DFT results

Within r2SCAN meta-GGA, Ir2RhMg3Y2La [#38] is found to have a real part ε1 of the complex permittivity for 633 nm light of 0.18 and an imaginary permittivity ε″ at 633 nm of 19.
the scandium zinc germanide ScZnGe [#62] was studied in r2SCAN meta-GGA, where its real part ε1 of the complex permittivity for 633 nm light equals 3.5 and its imaginary permittivity ε″ at 633 nm equals 20.